- second transition state in the aqueous cleavage of the Si-Si bond of SiH(OH)2-SiH3 (a cluster model of silicon) by HF2⁻ with NH4⁺, 3 further explicit waters, etchant at 1 mol/L, its parts already together, associative path; at this point: Si-Si breaks: B3LYP-D4/C-PCM internuclear distance of the scissile Si–Si bond to the leaving group 3.174 angstrom, imag. freq. (abs. value) 116 cm^-1
- the first transition state in the aqueous cleavage of the Si-Si bond of SiH(SiH3)2-SiH3 (a cluster model of silicon) by HF, 1 further explicit water, etchant at 1 mol/L, associative path; at this point: Si-F forms and H transfer: B3LYP-D4/C-PCM internuclear distance of the scissile Si–Si bond to the leaving group 2.354 angstrom, imag. freq. (abs. value) 203 cm^-1, bond-forming Si–F distance 1.854 angstrom, angle between the incoming and leaving groups at the reaction center 88 deg
- second intermediate in the aqueous cleavage of the Si-Si bond of SiH(OH)-Si on an edge of a ten-atom cage cut from silicon and capped with H, as on a (100) face (a cluster model of silicon) by HF2⁻ with NH4⁺, 3 further explicit waters, etchant at 1 mol/L, its parts already together, associative path; at this point: with the bond broken and a new group on the center: B3LYP-D4/C-PCM internuclear distance of the scissile Si–Si bond to the leaving group 4.228 angstrom, Si-F bond length (entering group) 1.635 angstrom, angle θ between the newly formed bond and the bond to the leaving group (LG) 103 deg
- intermediate in the aqueous oxidation of the Si-Si bond of SiF2-Si on an edge of a ten-atom cage cut from silicon and capped with H, as on a (100) face (a cluster model of silicon) by H2O2 with F⁻, 3 further explicit waters, etchant at 1 mol/L, its parts already together, multistep oxidation; at this point: adduct: B3LYP-D4/C-PCM internuclear distance of the scissile Si–Si bond to the leaving group 2.356 angstrom
- the third transition state in the aqueous cleavage of the Si-Si bond of SiHF-Si on an edge of a ten-atom cage cut from silicon and capped with H, as on a (100) face (a cluster model of silicon) by HF2⁻ with NH4⁺, 3 further explicit waters, etchant at 1 mol/L, its parts already together, associative path; at this point: Si-O forms and H transfer: B3LYP-D4/C-PCM internuclear distance of the scissile Si–Si bond to the leaving group 5.688 angstrom, imag. freq. (abs. value) 646 cm^-1, bond-forming Si–O distance 2.973 angstrom, angle between the incoming and leaving groups at the reaction center 21 deg
- first intermediate of the wet-etch step in which aqueous HF₂⁻ breaks the Si-Si bond of Si(SiH₃)(OH)₂-SiH₃ (cluster model of silicon), 2 further explicit waters, etchant at 1 mol/L, associative path; at this point: adduct: B3LYP-D4/C-PCM internuclear distance of the scissile Si–Si bond to the leaving group 2.357 angstrom, Si-F bond length (entering group) 1.813 angstrom, angle θ between the newly formed bond and the bond to the leaving group (LG) 86 deg
- transition state of the gas-phase oxidative addition MoHCp(CO)2 + Si2H6 → MoH(SiH3)2Cp(CO)2, singlet pathway: ωB97X-D3(BJ) breaking Si-Si bond distance 2.37 angstrom, breaking-bond Si-Si bond order (Mayer) 0.80, interatomic distance of the shorter forming Mo-Si bond 2.81 angstrom, Mayer bond order between Mo and Si in the shorter forming bond 0.34, longer forming Mo-Si bond length 3.02 angstrom, Mo-Si Mayer bond order of the longer forming bond 0.26
- the first transition state in the aqueous oxidation of the Si-Si bond of SiH(SiH3)(OH)-SiH3 (a cluster model of silicon) by H2O2 with F⁻, 3 further explicit waters, etchant at 1 mol/L, its parts already together, multistep oxidation; at this point: Si-O forms and H transfer: B3LYP-D4/C-PCM internuclear distance of the scissile Si–Si bond to the leaving group 2.350 angstrom, imag. freq. (abs. value) 55 cm^-1, bond-forming Si–O distance 2.444 angstrom, angle between the incoming and leaving groups at the reaction center 81 deg